Simulation summary

Calculations on substitutional vanadium on the Mo site in CrMoF6 in R-3, #148 (1 in 4) with r2SCAN+rVV10 yield a net spin moment of the cell of 23 μB and a largest spin moment on one atom of 2.616 μB.
With AM05, we obtain for the V_In^0 defect in Ba9In4 in P-1, #2 (26-atom cell, In-rich) (remark: doubtful: it includes the strain energy of another functional's geometry) a formation energy of 2.1 eV.
With LDA, we obtain for the As_Si defect (site 5 of 7) in Si11C in Pmm2, #25 (1 in 44) a calculated gap between filled and empty levels of 0.000 eV.
Calculations on AgInSe2(11-20) in P3m1, #156 (4.3 Å film) with r2SCAN yield an ionization energy of 6.0 eV.
With r2SCAN, we obtain for the Zn_In defect in a sheet of InGeS3 (1 in 8) a substitution energy of 1.5 eV.
Calculations on Hf6GaBi2 in P-62m, #189 with PBEsol yield a density of states within about 0.4 eV of the Fermi level of 0.409 states/eV per atom.
With MACE-MPA-0 (machine-learned potential), we obtain for the V_N^0 defect (6-fold site) in Zr3TiNb3N8 in R-3m, #166 (30-atom cell, from the pure elements) a formation energy of 2.3 eV.
With HSE06, we obtain for the O_F defect in CsInF3 in R-3, #148 (1 in 18) a calculated gap between filled and empty levels of 0.000 eV.
With HISS, we obtain for Zr2InAl(110) in P4/mmm, #123 (4.3 Å film) (remark: doubtful: it includes the strain energy of another functional's geometry) a surface energy of 1.6 J/m².
With PBEsol, we obtain for the V_Ag^0 defect in Na4Ag2SbBi in Amm2, #38 (32-atom cell, from the pure elements) a formation energy of 0.8 eV.
Calculations on the Ce_Gd defect (site 2 of 3) in monoclinic Gd2O3 in C2/m, #12 (1 in 12) with PBEsol yield a substitution energy of 0.8 eV.
Calculations on MnCr2GeSe6 in R3 with PBEsol+DMFT yield a largest lasting moment of a d shell in the paramagnet of 4.022 μB and a largest instantaneous moment of a d shell of 4.126 μB.